{"compound": "diamond cubic Si", "system": "Fe–Ge defect pair (Fe_i–Ge_Si), charge +1, spin 3/2, about Cs symmetry, nucleus: Ge with 4 Si at 2.39 to 2.43 Å and 1 Fe at 2.83 Å, part of the defect, 2.83 Å from the atom with the most spin", "method": "r²SCAN on HSE06 geometries", "remark": "the isotropic part lacks core polarization", "⁷³Ge Fermi contact hyperfine interaction [MHz]": -2.53, "b(⁷³Ge) (hyperfine tensor with A∥ = a + 2b) [MHz]": 0.30}